Computed values

Crystal, Space group, Case, Functional, Remark, Result
4H-SiC, -, "C vacancy neighboring an interstitial H atom, 4H structure, charge state -1, at the carbon site coordinated by 4 silicon atoms at 1.89 Å", r2SCAN, the vacancy's electrons may be shared out unevenly, "Bader charge of Si (one atom 1.7 Å from the defect's centre, the lower in value of 2 sorts there) 2.12 e; Bader charge of Si (one atom 1.7 Å from the defect's centre, the higher in value of 2 sorts there) 2.22 e; Bader charge of Si (mean over 2 atoms 2.0 Å from the defect's centre) 1.91 e; Bader charge of C (mean over 4 atoms 2.8 Å from the defect's centre) -2.73 e; Bader charge of C (mean over 2 atoms 3.0 Å from the defect's centre) -2.63 e; Bader charge of C (one atom 3.2 Å from the defect's centre) -2.75 e"
amorphous indium gallium oxide with an atomic In:Ga ratio of 2:1, -, "O atom (bonded to 4 In; 3.42 Å from the defect) at an O vacancy (charge 0; the missing O was bonded to 2 In and 1 Ga; nearest metals In at 1.7 Å, In at 1.7 Å, Ga at 2.6 Å, Ga at 3.1 Å and Ga at 3.3 Å)", r2SCAN, not checked against measurements; a learned potential made the glass; it may ionize in a larger cell; with the core hole its sign may differ, initial-state O 1s binding-energy shift (relative to its element's mean in the defect-free film) -0.10 eV; initial-state O 1s binding-energy shift (relative to the same atom without the defect) -0.15 eV
amorphous indium zinc oxide with an atomic In:Zn ratio of 2:1, -, "In atom (bonded to 6 O; 3.79 Å from the defect) at interstitial H (charge +1; as a hydroxyl; nearest metals Zn at 2.3 Å, In at 2.6 Å, In at 2.6 Å, Zn at 2.6 Å and In at 2.9 Å)", r2SCAN, "such values missed their lab check, which had only other elements; a learned potential made the glass; the sign means little, as η is near 1", quadrupole coupling C_Q of ¹¹⁵In 126 MHz; field-gradient asymmetry η 0.90
clean W(110) surface, -, "reaction [C2H3O2]* + Hf(OiPr)4 → OiPr* + [C2H3O2]Hf(OiPr)3* (Hf(OiPr)4 = tetraisopropoxohafnium) at a full inhibitor layer of acetic acid (bound by AcOH → C2H3O2* + ½ H2; 7.4 per nm²), 1.48 nm² slab cell, gas phase at 10 Pa", transition-state theory on optB88-vdW//r2SCAN+rVV10, "not checked against measurements; from a constrained structure, not a true saddle; the final products' energy is unknown; with estimated vibrations", "log10 of the net rate per site in s⁻¹, ignoring competing reactions (150 °C) -77.4; log10 of the net rate per site in s⁻¹, ignoring competing reactions (250 °C) -63.7; log10 of the net rate per site in s⁻¹, ignoring competing reactions (350 °C) -54.4"
amorphous Ga2O3, -, "O atom (bonded to 3 Ga; 3.78 Å from the defect) at interstitial H (charge -1; as H on metal; nearest metals Ga at 1.6 Å, Ga at 2.8 Å, Ga at 2.9 Å, Ga at 3.0 Å and Ga at 3.2 Å)", HSE06 on r2SCAN geometries, such values missed their lab check; a learned potential made the glass; usually not the lowest form at this charge, quadrupole coupling C_Q of ¹⁷O 7.40 MHz
"Y-doped polar orthorhombic (Pca2_1) HfO2 with Y on 6.25% of cation sites, compensating vacancies on 1.56% and uncompensated vacancies on 3.12% of the O sites", -, "zero stress, single Hf30Y2O61 SQS, lowest-energy unconstrained switching path found, 32 f.u. reversed", r2SCAN+rVV10, not checked against measurements; an electronic state is unsure; the saddle is unconfirmed; a path that begins at a vacancy wasn't tried, switching barrier 51.4 meV per formula unit
β-Si3N4, -, "antisite Si on the N sublattice neighboring the N vacancy, N sites with 3 Si ligands, mean bond length 1.73 Å, and 3 Si ligands, mean bond length 1.74 Å, net spin moment 1 μB when the charge is +1 and 0 μB when it is 0, metastable geometry at charge 0", HSE06, such values missed their lab check, "relaxation energy (charge +1, from the geometry of charge 0) 0.90 eV; Huang Rhys factor (charge +1, from the geometry of charge 0) 16; effective phonon energy (charge +1, along the +1/0 configuration coordinate) 50 meV; relaxation energy (charge 0, from the geometry of charge +1) 0.94 eV; Huang Rhys factor (charge 0, from the geometry of charge +1) 15; effective phonon energy (charge 0, along the +1/0 configuration coordinate) 54 meV"
amorphous In-Ga-Zn oxide (In:Ga:Zn = 2:1:2), -, "O atom (neighbours Ga at 1.93 Å (which has 4 O), Zn at 1.98 Å (4 O), Zn at 1.99 Å (5 O), In at 2.17 Å (6 O); 2.52 Å from the defect) at an O vacancy (charge 0; the missing O was bonded to 1 In, 1 Ga and 2 Zn; nearest metals Zn at 1.5 Å, Ga at 1.7 Å, In at 1.9 Å, Zn at 2.6 Å and Zn at 3.6 Å), 1 eV broadening, energy scale calibrated to ZnO's measured peak", LAK with a full core hole on r2SCAN geometries, such values missed their lab check; a learned potential made the glass, onset of the O K-edge absorption (where the cross-section reaches 0.25 Mb) 532.07 eV; centroid of the O K-edge absorption (over 528 to 548 eV) 538.84 eV; peak energy of the O K-edge absorption (1st of 2 peaks) 535.4 eV; peak energy of the O K-edge absorption (2nd of 2 peaks) 545.0 eV
neutral loss of H2O on electron ionization of gaseous Ni(CO)2(OH2) (products: Ni(CO)2⁺ + H2O + 2 e⁻), -, -, ωB97M-V//ωB97X-D3(BJ), "not checked against measurements; unsure, as CCSD(T) disagrees; the double hybrid and the other functionals disagree", thermochemical threshold energy at 0 K 7.71 eV
non-crystalline InGaZnO4 formed by cooling at 270 kelvin per picosecond, -, "In atom (with a share of the trapped electrons; neighbours O at 2.19 and 2.21 Å; nearest metal Zn at 3.09 Å; 3.0 Å from the defect) at interstitial H (charge -1; as a hydroxyl; nearest metals Ga at 2.6 Å, Zn at 2.6 Å, Ga at 2.7 Å, Zn at 2.7 Å and In at 3.0 Å)", LAK ΔSCF on r2SCAN geometries, "not checked against measurements; a learned potential made the glass; it may ionize in a larger cell; metals trap two of the electrons, and in HSE06 such forms are almost never as stable as charge +1; includes a lasting rearrangement of the glass; without the cell's charged background, about 0.2 eV higher per unit of positive charge", core-level In 3d binding-energy shift (relative to its element's mean in the defect-free film) -0.76 eV
reaction Mo(C4H6)(CO)4⁺(g) → Mo(C4H6)(CO)3⁺(g) + CO(g), -, ligand: butadiene, ωB97M-V//ωB97X-D3(BJ), not checked against measurements; far from the other functionals, dissociation energy at 0 K 1.28 eV
Al6/Mo(110), -, most stable isomer not lying flat on the surface, r2SCAN+rVV10, -, shortest Al-Al distance within the cluster 2.56 Å; shortest distance to a surface Mo atom 2.52 Å; net Hirshfeld spin moment on the cluster 0.0 μB; adhesion energy against the free cluster frozen in this shape (positive if bound) 15.47 eV
gaseous NbS, -, name: niobium monosulfide, ωB97M-V//ωB97X-D3(BJ), a ground state's spin is unsure; spin-contaminated, Nb 5s share of the extra electron's orbital in the relaxed anion 81 %; share of the extra electron's orbital in the relaxed anion that lies outside the free atoms' occupied shells 13 %; root-mean-square radius of the extra electron's orbital in the relaxed anion 2.5 Å
C54-TiSi2, -, Fe-on-Ti substitution, RPBE, not checked against measurements, lowest principal value of the elastic dipole (positive if it expands the crystal) -8.1 eV; middle principal value of the elastic dipole (positive if it expands the crystal) -7.7 eV; highest principal value of the elastic dipole (positive if it expands the crystal) -5.9 eV
isolated neutral Ga–Sr atom pair, -, "state: lowest found, energy reference: free atoms", scalar-relativistic r2SCAN, not checked against measurements, interaction energy (2 Å apart) 3.223 eV; interaction energy (2.2 Å apart) 1.132 eV; interaction energy (2.4 Å apart) 0.027 eV; interaction energy (2.6 Å apart) -0.484 eV
F⁻ attack on a Sn(OH)3-OSn(OH)3 cluster representing SnO2 with Sn–O bond rupture in aqueous medium, -, "extra explicit waters: 2, etchant: 1 M, path: new group binds to the metal first", PBE0-D3(BJ)/SMD//B3LYP-D4, "this method missed its lab check; the change with temperature is unreliable; the metal has fewer neighbors than in many solids, so may react far more easily than its film; the metal may hold too few waters; ωB97M-V's barriers on metals are below measured ones; forms with a further bridge, which can be much lower, were left out", "log10 of the Eyring rate per bond in s⁻¹ (80 °C, 1 mol/L of etchant) 6.7"
a Si dangling bond (backed by two C and one N) near the interface of nitrided SiO2 on 4H-SiC(11-20), -, "0.6 Å into the 4H-SiC from interface 2, total charge 0, reaction: Si-H + HF → Si-F + H2", r2SCAN+rVV10, one path at one site in one model; not checked against measurements, forward barrier 1.32 eV; reverse barrier 2.00 eV; reaction energy (final less initial state) -0.67 eV
diamond cubic Si, Fd-3m, "Ag on Si's site, charge -1, spin 1, about C3v symmetry, nucleus: Si with 3 Si at 2.32 Å and 1 Ag at 2.41 Å, 2.41 Å from the atom with the most spin", r2SCAN on HSE06 geometries, the ground state is unsure, net spin on the atom (in its Voronoi cell) 0.012 electrons
H_i near the SiO2/Si-strained Si0.75Ge0.25(110) interface, -, "site in a-SiO2 at 5.2 Å from interface no. 2, bound to 1 O in the +1 state and to 1 Si in the -1 state", HSE06, one site in one model; a metastable level; its depth differs with its charge; this method missed its lab check, transition level above valence band of Si0.75Ge0.25 (0/-1) 0.35 eV; transition level below conduction band of Si0.75Ge0.25 (0/-1) 0.54 eV; transition level above valence band of amorphous SiO2 (0/-1) 4.21 eV; transition level below conduction band of amorphous SiO2 (0/-1) 3.26 eV
the gas-phase dissociative electron attachment e⁻ + MnO(OH)2 → MnO(OH) + OH⁻, -, -, CCSD(T)//ωB97X-D3(BJ), not checked against measurements; some of this molecule's thresholds have a large triples correction; spin-contaminated, thermochemical threshold energy at 0 K 1.63 eV
the gas-phase reaction YCp2(NHtBu) → YCp2 + NHtBu, -, -, r2SCAN-D4//PBE0-D3(BJ), not checked against measurements, bond dissociation enthalpy at 298 K 366.8 kJ/mol
clean Ru(0001) surface, -, "one impact of a neutral 5 eV H atom, incidence: normal, aim offset: 0.1 Å from the highest Ru, impact parameters: 0.10 Å (Ru, top) and 1.48 Å (Ru, 2.0 Å below top), slab: 0 K", r2SCAN molecular dynamics, "not checked against measurements; the error in the total energy is over a tenth of the energy lost; one trajectory, not a mean; leaves out the loss to the electrons, which may be larger", kinetic energy of the reflected H 4.79 eV; share of its energy that the reflected H keeps 95.7 %
a-HfO2, -, "one Ne atom, at the bottleneck of one simulation cell, centered 1.56 Å from the nearest atom of the unperturbed glass, shortest guest–host contact Ne···O 2.21 Å", transition-state theory on r2SCAN+rVV10, not checked against measurements; a learned potential made the glass; bonds of the glass change; the gas only turns or shifts at the saddle; uncertain by an order of magnitude or more; a real film may be far more permeable, "log10 of the permeability in mol/(m s Pa) (that cell's, dilute gas, 25 °C) -56.8; log10 of the permeability in mol/(m s Pa) (that cell's, dilute gas, 200 °C) -41.1; log10 of the permeability in mol/(m s Pa) (that cell's, dilute gas, 400 °C) -33.0"
the gas-phase reaction [AlH2F]2 → 2 AlH2F, -, -, a collision-limit estimate on r2SCAN-D4//PBE0-D3(BJ), not checked against measurements, log10 of an upper bound on the high-pressure rate constant in s⁻¹ (200 °C) -2.1; log10 of an upper bound on the high-pressure rate constant in s⁻¹ (300 °C) 1.5; log10 of an upper bound on the high-pressure rate constant in s⁻¹ (400 °C) 3.9